First-principles data

## glassy LaAlO<sub>3</sub>, reaction Al-O + H2S → Al-SH + H-O of one molecule with one Al-O bond, at one 1.8 Å bond picked for a low transition state and for a low product, with the attacked Al bonded to 4 O, and the leaving O to 1 Al and 2 La at angles of 105° and 107° to the bond, in the product
r2SCAN+rVV10 results
remark: a learned potential made the glass; other bonds change too; the molecule falls apart with no barrier; the attacked bond doesn't fully break
Al(attacked)–O(leaving) distance: 1.83 Å
Al···S separation of the attacked centre and the guest molecule's S: 2.88 Å
distance between the attacking molecule's sulfur and the transferring hydrogen: 2.02 Å
O(leaving)–H(transferred) distance: 0.99 Å